{"compound": "isolated Bi atom adsorbed on the basal plane of single-layer 1T-SnS2", "method": "GGA-PBEsol", "remark": "the same calculation in r2SCAN+rVV10 missed its lab check on barriers", "hopping diffusion barrier in the easiest direction [eV]": 0.523}
{"compound": "monoclinic gallium oxide", "system": "germanium-for-gallium substitution neighboring a titanium-for-gallium substitution (Ge_Ga–Ti_Ga), charge +1, spin 1/2, on the Ga site with 4 O at a mean 1.84 Å and the Ga site with 6 O at a mean 2.00 Å, about C1 symmetry, nucleus: Ga with 6 O at 1.93 to 2.04 Å, 3.11 Å from the atom with the most spin", "method": "DD-PBE0 on HSE06 geometries", "quadrupole coupling eQVzz/h of ⁶⁹Ga [MHz]": 14.7, "net spin on the atom (in its Voronoi cell) [electrons]": 0.004}
{"compound": "a free-standing (101) film of 8 cation layers cut from polar orthorhombic (Pca21) HfO2", "system": "polar axis c, at +1.5% biaxial strain, with 1 × (OH⁻ added on the positive face and H⁺ added on the negative face) per 37 Å² cell", "method": "PBEsol on r2SCAN+rVV10 geometries", "remark": "not checked against measurements; the bare film is only metastable", "energy change from the bare film (per pair of charges put on the faces, taking up H2O, negative if favorable) [eV]": -2.821}
{"compound": "rhenium adatom on tungsten (100)", "method": "RPBE", "remark": "the same calculation in r2SCAN+rVV10 missed its lab check on metal adatoms", "adsorption energy from the free atom (negative if bound) [eV]": -6.880}
{"compound": "2H-molybdenum ditelluride", "space_group": "P6_3/mmc, no. 194", "system": "fluorine-for-tellurium substitution (F_Te), at the chemical-potential limit giving the lowest formation energy, Δμ(F) = -3.42 eV, Δμ(Te) = -0.35 eV (elemental references)", "method": "r2SCAN+rVV10 with HSE06 band edges", "remark": "not checked against measurements", "formation energy with Fermi level at valence band top (charge +1) [eV]": 1.18, "formation energy with Fermi level at valence band top (charge 0) [eV]": 1.97, "formation energy with Fermi level at valence band top (charge -1) [eV]": 3.29, "formation energy with Fermi level in mid gap [eV]": 1.77}
{"compound": "gaseous TaCl4(hfac)", "system": "name: tetrachloro(hexafluoroacetylacetonato)tantalum", "method": "binary-encounter-Bethe (BEB) theory on G0W0 levels//ωB97X-D3(BJ)", "remark": "not checked against measurements", "electron-impact ionization rate coefficient (Maxwellian electrons, kT = 2 eV) [m³/s]": 4.1e-16, "electron-impact ionization rate coefficient (Maxwellian electrons, kT = 3 eV) [m³/s]": 4.2e-15, "electron-impact ionization rate coefficient (Maxwellian electrons, kT = 5 eV) [m³/s]": 3.3e-14, "electron-impact ionization rate coefficient (Maxwellian electrons, kT = 10 eV) [m³/s]": 2e-13}
{"compound": "MgF2(110)", "system": "reaction Mg(PEt3)* + 2 F* → Mg vacancy + MgF2(PEt3)(g) at a top Mg atom (originally bonded to 5 F), surface area of 1.58 nm² per cell", "method": "HSE06-D3(BJ)//r2SCAN+rVV10", "remark": "not checked against measurements", "desorption energy of the etch product [eV]": 6.45}
{"compound": "C", "space_group": "Fd-3m", "system": "Mg on C's site next to Sn on C's site, charge +1, spin 1/2, about Cs symmetry, nucleus: C with 3 C at 1.50 to 1.52 Å and 1 Sn at 1.99 Å, with the most spin, mean of 2 alike", "method": "r2SCAN on HSE06 geometries", "net spin on the atom (in its Voronoi cell) [electrons]": 0.157}
{"compound": "a-InGaZnO4 surface at a coverage of 6.9 OH/nm²", "system": "band of the symmetric C-H stretch of CH3 bonded to Al (2 modes per cell) at the reacting site before the step O-H* + O-AlMe2* → (O)2AlMe* + CH4 (earlier: AlMe3 monomer binds at O-H and loses Me as CH4), in-plane cell area of 1.2 nm²", "method": "GGA-PBEsol", "remark": "not checked against measurements; one small patch, and a learned potential made the glass", "infrared intensity (per cell, field normal to the surface) [km/mol]": 4.1}
{"compound": "CuAu-I Ga0.5Al0.5As", "system": "iridium-for-gallium substitution (Ir_Ga), ordered phase of the alloy", "method": "r²SCAN", "distance from the Ir atom to its nearest neighbour, As (charge +2) [Å]": 2.38, "displacement of the Ir atom from the lattice site (charge +2) [Å]": 0.06, "distance from the Ir atom to its nearest neighbour, As (charge +1) [Å]": 2.40, "displacement of the Ir atom from the lattice site (charge +1) [Å]": 0.04}
{"compound": "amorphous phase of In-Ga-Zn-O with 1:4:1 cation stoichiometry", "system": "Ga atom (bonded to 5 O; 2.53 Å from the defect) at interstitial H (charge +1; as a hydroxyl; nearest metals Ga at 2.5 Å, Ga at 2.5 Å, Ga at 2.8 Å, Ga at 2.8 Å and In at 3.0 Å)", "method": "r²SCAN", "remark": "not checked against measurements; a learned potential made the glass; without the cell's charged background, about 0.2 eV higher per unit of positive charge; with the core hole its sign may differ", "initial-state Ga 1s binding-energy shift (relative to its element's mean in the defect-free film) [eV]": -0.33, "initial-state Ga 1s binding-energy shift (relative to the same atom without the defect) [eV]": 0.16}
{"compound": "Ag in place of one Al atom 2.9 Å below the Al-terminated NiAl(100) surface", "method": "BEEF-vdW on rescaled rev-vdW-DF2 geometries", "remark": "the same calculation in rev-vdW-DF2 missed its lab check on pure metals; the clean slab may be magnetic", "substitution energy (Ag taken from solid Ag, Al returned to solid Al) [eV]": 1.44}
{"compound": "aq. reaction producing CH3COOH + SiF(OH)2(OGeH3) from CH3C(O)OOH + SiF(OH)2(GeH3)", "system": "solutes in molecular (undissociated) form, 1 M in pure water, implicit solvation only", "method": "r2SCAN-D4/SMD//B3LYP-D4", "remark": "checked against only a few measurements", "Gibbs energy of reaction at 25 °C [kJ/mol]": -456.6}
{"compound": "Ge(111) with one H on every top Ge atom after H→Cl exchange of 2.4 per nm²", "system": "surface area of 1.25 nm² per cell", "method": "r2SCAN+rVV10", "mean Bader charge (added Cl bonded to 1 Ge) [e]": -0.57, "mean Cl-Ge bond length (added Cl bonded to 1 Ge) [Å]": 2.192}
{"compound": "amorphous oxide of In and Ga in the atomic ratio 1:5", "system": "O atom (bonded to 3 Ga; 3.23 Å from the defect) at an O vacancy holding one H (charge +1; as H on metal; the missing O was bonded to 1 In and 2 Ga; nearest metals Ga at 1.9 Å, Ga at 2.1 Å, In at 2.2 Å, Ga at 3.6 Å and Ga at 3.6 Å)", "method": "HSE06 on r2SCAN geometries", "remark": "such values missed their lab check; a learned potential made the glass", "quadrupole coupling C_Q of ¹⁷O [MHz]": 5.44}
{"compound": "amorphous In-Ga oxide (In:Ga = 1:2)", "system": "O atom (bonded to 1 In and 2 Ga; 2.37 Å from the defect) at interstitial H (charge -1; as a hydroxyl; nearest metals Ga at 2.4 Å, Ga at 2.4 Å, Ga at 2.5 Å, In at 2.6 Å and Ga at 3.1 Å)", "method": "r²SCAN", "remark": "such values missed their lab check; a learned potential made the glass; metals trap two of the electrons, and in HSE06 such forms are almost never as stable as charge +1; includes a lasting rearrangement of the glass", "quadrupole coupling C_Q of ¹⁷O [MHz]": 5.26, "field-gradient asymmetry η": 0.19}
{"compound": "SiCl4* → SiCl3* + Cl* elementary reaction on Si-terminated IrSi ((011) facet, axes b < a < c) with an P precoverage of 10.2 per nm²", "system": "in-plane cell area 1.57 nm²", "method": "harmonic transition-state theory on rev-vdW-DF2", "remark": "this method missed its lab check on clean surfaces' barriers; the surface itself rearranges; the layer rearranges into a higher form than its reference, and a lower one may exist; an adsorbed state may be short-lived; DFT didn't follow the whole path", "log10 of the backward rate constant in s⁻¹ (300 °C, per site at unit coverages)": 8.0}
{"compound": "the third intermediate in the aqueous cleavage of the V-O bond of VO(OH)2-OVO(OH)2 (a cluster model of V2O5) by HF2⁻", "system": "3 further explicit waters, etchant at 1 mol/L, a path on which the metal first binds the new group; at this point: with the bond whole and a new group other than water on the metal", "method": "ωB97M-V/SMD//B3LYP-D4", "V-O Wiberg bond order (bond to the leaving group)": 0.22, "intrinsic atomic orbital charge on the central V [e]": 1.51, "intrinsic atomic orbital charge on the leaving O [e]": -0.76}
{"compound": "surface reaction SiH2Cl2* → SiH2Cl* + Cl* on CsCl-type RuSi (110), Ru/Si-terminated, carrying 7.2 Cl per nm² beforehand", "system": "in-plane cell area 0.97 nm²", "method": "optB88-vdW//rev-vdW-DF2", "remark": "the same calculation in rev-vdW-DF2 missed its lab check on clean surfaces' barriers; the saddle has no imaginary mode on a rigid slab; the surface itself rearranges; the layer rearranges into a higher form than its reference, and a lower one may exist; the saddle is mainly another motion than the bond's breaking", "reverse activation barrier from the separately adsorbed products [eV]": 0.66, "energy of the transition state relative to the gas-phase reactant [eV]": 0.21, "energy of the transition state less that on the clean surface, both relative to the gas [eV]": 0.84}
{"compound": "bare α-Al2O3 (0001) substrate", "system": "surface O atom (bonded to 2 Al, and to Si of the adsorbate; 0.1 Å above the adsorbate-free surface's top heavy atom) beside reacted SiMe2Cl2 (split into C2H6ClSi (on O) and Cl (on Al)), adsorption density 0.73 nm⁻²", "method": "r2SCAN ΔSCF on r2SCAN+rVV10 geometries", "remark": "its lab check passed, but had no case like this; other products may be lower", "core-level O 1s binding energy (from the vacuum level of the adsorbate-free surface, calibrated to one measured line) [eV]": 536.99, "core-level O 1s binding-energy shift (relative to the substrate's own line) [eV]": 1.65, "initial-state part of the O 1s shift (relative to the substrate's own line) [eV]": 1.50, "final-state (screening) part of the O 1s shift (relative to the substrate's own line) [eV]": 0.15}
{"compound": "Nb substituting for Rh at the Σ3 (111)[1-10] symmetric tilt grain boundary in RhAl with the CsCl structure", "system": "0.61 nm² per solute atom", "method": "GGA-PBEsol", "remark": "not checked against measurements", "segregation energy from a substitutional site in bulk RhAl (negative if bound) (most stable site) [eV]": -1.62}
{"compound": "formation of RuH(CH2CHCH2)2(OH) from Ru(CH2CHCH2)2 and H2O by gas-phase oxidative addition", "method": "transition-state theory with Eckart tunneling on CCSD(T)//ωB97X-D3(BJ)", "remark": "the same calculation in ωB97M-V missed its lab check on rates; may be far slower at low pressure; its basis overbinds saddles with such heavy atoms, so the barrier is probably too low", "log10 of the rate constant in cm³ molecule⁻¹ s⁻¹ (100 °C, high-pressure limit)": -17.5, "log10 of the rate constant in cm³ molecule⁻¹ s⁻¹ (200 °C, high-pressure limit)": -16.8, "log10 of the rate constant in cm³ molecule⁻¹ s⁻¹ (300 °C, high-pressure limit)": -16.2, "log10 of the rate constant in cm³ molecule⁻¹ s⁻¹ (400 °C, high-pressure limit)": -15.8}
{"compound": "CuAu-I ordered In0.5Ga0.5As", "space_group": "P-4m2, no. 115", "system": "carbon-for-arsenic substitution neighboring a tin-for-indium substitution (C_As–Sn_In), In and Ga in alternate (001) planes (the real alloy is mostly random), charge 0, Cs symmetry, local vibrational mode: the 2nd highest of 3", "method": "HSE06 at r2SCAN's lattice", "harmonic wavenumber (64-site cell, one k-point) [cm-1]": 538}
{"compound": "SiMe3(NMe2) adsorbed on GaN(0001), with H on three in four of the top Ga atoms", "system": "0.95 intact molecules per nm²", "method": "ωB97M-V//r2SCAN+rVV10", "remark": "not checked against measurements; the slab has an unscreened polarization field", "adsorption energy (negative if bound) [eV]": -1.13}